Calculated properties

compound & case & functional & remark & initial-state O 1s binding energy relative to the average for oxygen in the defect-free film [eV] & initial-state O 1s core-level shift (CLS) from the same atom's binding energy in the pristine structure [eV] \\
\hline
amorphous phase of InGaZnO$_4$ (270 K/ps quench) & O atom (bonded to 2 In and 1 Ga; 3.25 Å from the defect) at an O vacancy (charge +2; the missing O was bonded to 3 In and 1 Ga; nearest metals In at 2.2 Å, In at 2.3 Å, Ga at 2.3 Å, In at 2.7 Å and In at 3.4 Å) & DFT (r2SCAN) & not checked against measurements; a learned potential made the glass; the structure isn't a minimum in HSE06; without the cell's charged background, about 0.2 eV higher per unit of positive charge; with the core hole its sign may differ & 0.19 & 0.00 \\
amorphous In-Ga-Zn oxide (In:Ga:Zn = 1:1:2) & O atom (bonded to 2 In, 1 Ga and 1 Zn; 3.38 Å from the defect) at an O vacancy holding two H (charge 0; as two H on metals; the missing O was bonded to 2 In and 2 Zn; nearest metals Zn at 1.8 Å, In at 2.2 Å, In at 2.4 Å, Zn at 3.0 Å and Ga at 3.4 Å) & DFT (r2SCAN) & not checked against measurements; a learned potential made the glass; with the core hole its sign may differ & 0.94 & 0.10 \\
amorphous In-Ga-Zn oxide (In:Ga:Zn = 2:1:1) & O atom (bonded to 2 In and 1 Ga; 3.30 Å from the defect) at an O vacancy (charge 0; the missing O was bonded to 4 In; nearest metals In at 1.7 Å, In at 1.9 Å, In at 2.4 Å, In at 2.7 Å and In at 3.6 Å) & DFT (r2SCAN) & not checked against measurements; a learned potential made the glass; with the core hole its sign may differ & -0.13 & -0.12 \\
amorphous 2:1:3 indium-gallium-zinc oxide & O atom (bonded to 3 In and 1 Ga; 3.98 Å from the defect) at an O vacancy (charge 0; the missing O was bonded to 2 In and 1 Zn; nearest metals Zn at 1.7 Å, In at 1.9 Å, In at 2.1 Å, In at 3.3 Å and Zn at 3.5 Å) & DFT (r2SCAN) & not checked against measurements; a learned potential made the glass; it may ionize in a larger cell; with the core hole its sign may differ & -0.13 & 0.10 \\